Calculations on a tin-on-zirconium substitution in m-ZrO2 (charge -1, spin 1/2, about C1 symmetry, nucleus: Zr with 7 O at 2.07 to 2.27 Å, 3.52 Å from the atom with the most spin) with DD-PBE0 on HSE06 geometries (remark: this charge is never the stable one) yield a quadrupolar coupling constant of ⁹¹Zr of -20.9 MHz and a Voronoi atomic spin population ρ of 0.014 electrons.